Computed values

wurtzite AlN in P63mc, Be on Al's site next to Sc on Al's site, charge 0, spin 1/2, about C1 symmetry, nucleus: Al with 4 N at 1.87 to 1.90 Å, 1.88 Å from the atom with the most spin, the lower in isotropic coupling's size of 2 such | r2SCAN on HSE06 geometries (remark: the isotropic part lacks core polarization) | isotropic ²⁷Al HFCC -27.5 MHz | ²⁷Al dipolar hyperfine coupling b (A∥ = a_iso + 2b) 0.80 MHz
sapphire (Al2O3), Hg on the Al site (Hg_Al), charge +2, spin 1/2, about C1 symmetry, nucleus: Al with 6 O at 1.84 to 1.99 Å, 1.87 Å from the atom with the most spin | hybrid DFT (HSE06) (remark: the isotropic part lacks core polarization) | isotropic ²⁷Al HFCC -10.2 MHz | ²⁷Al dipolar hyperfine coupling b (A∥ = a_iso + 2b) 0.99 MHz